Within PBEsol on HSE06 geometries, chromium replacing hafnium (CrHf) in monoclinic HfO2 (charge +2, spin 1, about C1 symmetry, nucleus: Hf with 7 O at 2.01 to 2.29 Å, 3.93 Å from the atom with the most spin) (remark: hardly checked against measurements for such a metal; a lower, rearranged state exists; not a gapped ground state in this method; the isotropic part lacks core polarization) is found to have an isotropic component of the ¹⁷⁷Hf hyperfine tensor of -6.80 MHz and an axial part (A∥ − A_iso)/2 of the ¹⁷⁷Hf hyperfine tensor of 0.05 MHz.